## NdTiNbO$_{6}$ (P3)
the free ion's multiplets results
free-ion μ$_{eff}$ of the f ion at 300 K: 3.7 μ_B

## TmMg$_{7}$Pd$_{8}$Sn$_{8}$ (F-43m)
the free ion's multiplets results
free-ion μ$_{eff}$ of the f ion at 300 K: 7.6 μ_B